Computed values

At the r2SCAN level, AsPdSn (P21/c) shows a unscreened plasma energy of free electrons of 2.71 eV, a least unscreened plasma energy over polarisations of 2.24 eV, a lowest plasmon of 11.56 eV, a sunlight absorbed by an opaque piece of 44 %, a daylight through a 10 nm film of 16 % and a width of hyperbolic range of 0.00 eV.
At the r2SCAN level, LaIrZn11 (C2/m) shows a unscreened plasma energy of free electrons of 4.14 eV, a least unscreened plasma energy over polarisations of 3.29 eV, a lowest plasmon of 12.74 eV, a plasmonic quality −ε1/ε2 at 633 nm of 0.30, a sunlight absorbed by an opaque piece of 34 % and a daylight through a 10 nm film of 20 %.
At the r2SCAN level, AuPdRhTi (Pmmm) shows a unscreened plasma energy of free electrons of 2.55 eV, a least unscreened plasma energy over polarisations of 2.36 eV, a lowest plasmon of 20.37 eV, a sunlight absorbed by an opaque piece of 36 %, a daylight through a 10 nm film of 7 % and a width of hyperbolic range of 0.00 eV.
At the r2SCAN level, AgAu2Pd (Fm-3m) shows a unscreened plasma energy of free electrons of 6.80 eV, a plasmonic quality −ε1/ε2 at 633 nm of 0.53, a sunlight absorbed by an opaque piece of 32 %, a daylight through a 10 nm film of 33 % and a mean interband ε2 from 800 to 2500 nm of 22.
At the r2SCAN level, SrMg2ZnGe (I4mm) shows a unscreened plasma energy of free electrons of 4.15 eV, a least unscreened plasma energy over polarisations of 3.71 eV, a lowest plasmon of 12.12 eV, a plasmonic quality −ε1/ε2 at 633 nm of 0.08, a sunlight absorbed by an opaque piece of 46 % and a daylight through a 10 nm film of 23 %.
According to r2SCAN, Mg4Rh (I4/m) has a unscreened plasma energy of free electrons of 4.85 eV, a least unscreened plasma energy over polarisations of 4.01 eV, a lowest plasmon of 11.23 eV, a plasmonic quality −ε1/ε2 at 633 nm of 0.11, a sunlight absorbed by an opaque piece of 36 % and a daylight through a 10 nm film of 23 %.
According to r2SCAN, TiFe4P2 (P42/mnm) has a unscreened plasma energy of free electrons of 3.28 eV, a least unscreened plasma energy over polarisations of 3.16 eV, a lowest plasmon of 20.17 eV, a sunlight absorbed by an opaque piece of 41 %, a daylight through a 10 nm film of 23 % and a width of hyperbolic range of 0.00 eV.
According to r2SCAN, Mn2FeIr (I-4m2) has a unscreened plasma energy of free electrons of 3.95 eV, a least unscreened plasma energy over polarisations of 3.55 eV, a lowest plasmon of 20.73 eV, a sunlight absorbed by an opaque piece of 41 %, a daylight through a 10 nm film of 15 % and a width of hyperbolic range of 0.00 eV.